GFN1-xTB (tight binding) run on Ga2InBAs4 (space group Pm), +3.6% biaxial strain in the (001) plane, other dimensions held finished: E_strained − E_unstrained = 26.24 meV/atom, direction-averaged in-plane stress σip (positive for tension) = 5.104 GPa
PET-OMat-S (machine-learned potential) run on ordered PbSi₀.₅Ge₁.₅ (space group P3m1), (0001) biaxial strain, ε = +2% finished: E_strained − E_unstrained = 6.487 meV/atom, direction-averaged in-plane stress σip (positive for tension) = 1.713 GPa
CHGNet 0.3.0 (machine-learned potential) run on Fe₂PtNi (space group Pmm2), -1.5% biaxial strain parallel to (010), zero out-of-plane strain finished: E_strained − E_unstrained = 3.178 meV/atom, direction-averaged in-plane stress σip (positive for tension) = -3.180 GPa
GFN1-xTB (tight binding) run on ordered Hf₀.₂₅Ti₀.₇₅N (space group C2/m), (001) biaxial strain, ε = +1.5% finished: E_strained − E_unstrained = 5.560 meV/atom, direction-averaged in-plane stress σip (positive for tension) = 5.644 GPa
MACE-MPA-0 (machine-learned potential) run on ordered Hf₀.₅Ti₀.₅Ge (space group Pmma), (001) biaxial strain, ε = +2.4% (remark: doubtful) finished: E_strained − E_unstrained = 14.98 meV/atom, direction-averaged in-plane stress σip (positive for tension) = 5.172 GPa
PBE run on Mg2Hg3Zn3S8 (space group P3m1), -2% biaxial strain in the (0001) plane finished: E_strained − E_unstrained = 5.943 meV/atom, direction-averaged in-plane stress σip (positive for tension) = -2.003 GPa
MACE-MPA-0 (machine-learned potential) run on CoCuAl₂ (space group P4/mmm), ε_[001] = -3%, uniaxial finished: E_strained − E_unstrained = 4.133 meV/atom, uniaxial tensile stress (negative in compression) = -3.815 GPa
PBEsol run on ordered Sn₀.₅Si₀.₅O₂ (space group P2₁), (010) biaxial strain, ε = +0.5% finished: E_strained − E_unstrained = -0.044 meV/atom, direction-averaged in-plane stress σip (positive for tension) = 0.257 GPa
r2SCAN run on ordered Si₀.₅Ge₀.₂₅Sn₀.₂₅ (space group P3m1), ε_[11-20] = +2.25%, uniaxial finished: E_strained − E_unstrained = 4.557 meV/atom, uniaxial tensile stress (negative in compression) = 2.713 GPa
SevenNet-0 (machine-learned potential) run on ordered In₀.₇₅Al₀.₂₅P (space group P-43m), (001) biaxial strain, ε = +1.2% finished: E_strained − E_unstrained = 2.075 meV/atom, direction-averaged in-plane stress σip (positive for tension) = 1.107 GPa
SevenNet-l3i5+D3(BJ) (machine-learned potential) run on CrI2 (space group P21), -3% uniaxial strain along [100] finished: E_strained − E_unstrained = 3.904 meV/atom, uniaxial tensile stress (negative in compression) = -1.454 GPa
PBEsol run on Cu₃In₂GaSe₆ (space group P-4m2), (001) biaxial strain, ε = +0.5% finished: E_strained − E_unstrained = 0.226 meV/atom, direction-averaged in-plane stress σip (positive for tension) = 0.347 GPa
PBE run on Hf₄CN₃ (space group C2/m), (001) biaxial strain, ε = +1.5% (remark: doubtful) finished: E_strained − E_unstrained = 8.689 meV/atom
PBE run on PdAu₂In₃ (space group R3m), (0001) biaxial strain, ε = +0.5% (remark: doubtful) finished: E_strained − E_unstrained = 0.253 meV/atom
SevenNet-l3i5 (machine-learned potential) run on GeSi3O8 (space group C2/m), -1% uniaxial strain along [001] finished: E_strained − E_unstrained = 0.707 meV/atom, uniaxial tensile stress (negative in compression) = -2.698 GPa
GFN1-xTB (tight binding) run on SnSi₃CGe₃ (space group Cm), (001) biaxial strain, ε = -1.5% finished: E_strained − E_unstrained = 3.931 meV/atom, direction-averaged in-plane stress σip (positive for tension) = -2.047 GPa
rigid-ion Morse (force field) run on MgZn3O4 (space group Cm), -1.5% biaxial strain in the (100) plane finished: E_strained − E_unstrained = 3.019 meV/atom, direction-averaged in-plane stress σip (positive for tension) = -2.831 GPa
LDA run on Na₂PtO₂ (space group Immm), (001) biaxial strain, ε = +1.2% finished: E_strained − E_unstrained = 2.322 meV/atom, direction-averaged in-plane stress σip (positive for tension) = 2.391 GPa
PET-OMat-S+D3(BJ) (machine-learned potential) run on rock-salt YbSe, (001) biaxial strain, ε = +2% finished: E_strained − E_unstrained = 12.56 meV/atom, direction-averaged in-plane stress σip (positive for tension) = 4.356 GPa
MACE-MPA-0 (machine-learned potential) run on vacancy-ordered double perovskite Cs₂PbCl₆, ε_[111] = +0.75%, uniaxial finished: E_strained − E_unstrained = 0.073 meV/atom, uniaxial tensile stress (negative in compression) = 0.087 GPa
r2SCAN run on Ga₂Al₂PSb₃ (space group Pm), (001) biaxial strain, ε = +2.25% finished: E_strained − E_unstrained = 10.14 meV/atom, direction-averaged in-plane stress σip (positive for tension) = 2.666 GPa
SevenNet-0 (machine-learned potential) run on B2 NiGa, (110) biaxial strain, ε = -1% finished: E_strained − E_unstrained = 1.347 meV/atom, direction-averaged in-plane stress σip (positive for tension) = -1.810 GPa
MACE-MPA-0 (machine-learned potential) run on Co₂AlSi₂ (space group P-3m1), +1.12% shear, axes [11-20] and [0001] finished: E_strained − E_unstrained = 0.350 meV/atom, shear stress component = 0.804 GPa
PBE run on PbSi₄C₅ (space group R3m), (0001) biaxial strain, ε = -1.2% finished: E_strained − E_unstrained = 5.180 meV/atom, direction-averaged in-plane stress σip (positive for tension) = -5.626 GPa
PET-OMat-S (machine-learned potential) run on Fe₅Pt₂Ni₃ (space group P4/mmm), +1% biaxial strain parallel to (001), zero out-of-plane strain finished: E_strained − E_unstrained = 3.320 meV/atom, direction-averaged in-plane stress σip (positive for tension) = 3.950 GPa
PET-OMAD-S (machine-learned potential) run on Sr2SnS4 (space group Ama2), -2% uniaxial strain along [100] finished: E_strained − E_unstrained = 1.213 meV/atom, uniaxial tensile stress (negative in compression) = -0.729 GPa
rev-vdW-DF2 run on WMoSe3Te (space group P3m1), +1.6% biaxial strain in the (0001) plane finished: E_strained − E_unstrained = 6.567 meV/atom, direction-averaged in-plane stress σip (positive for tension) = 3.025 GPa
EAM (force field) run on Ta₂W₂Mo (space group I4mm), (001) biaxial strain, ε = +2% finished: E_strained − E_unstrained = 15.10 meV/atom, direction-averaged in-plane stress σip (positive for tension) = 7.178 GPa
PBE run on Co₃PtGeSi₃ (space group R3), +1.5% biaxial strain parallel to (11-20), zero out-of-plane strain (remark: doubtful) finished: E_strained − E_unstrained = 6.845 meV/atom
PBE+D3 run on Bi2Te (space group P-3m1), +1.5% biaxial strain in the (0001) plane finished: E_strained − E_unstrained = 1.528 meV/atom, direction-averaged in-plane stress σip (positive for tension) = 0.547 GPa
PET-MAD-S 1.6 (machine-learned potential) run on C15 TaV2 (space group Fd-3m), +1.5% uniaxial strain along [001], other dimensions held finished: E_strained − E_unstrained = 2.926 meV/atom, uniaxial tensile stress (negative in compression) = 4.198 GPa
PET-OMAD-S (machine-learned potential) run on PtNiTe₂ (space group R3m), +1.6% biaxial strain parallel to (0001), zero out-of-plane strain finished: E_strained − E_unstrained = 6.950 meV/atom, direction-averaged in-plane stress σip (positive for tension) = 3.223 GPa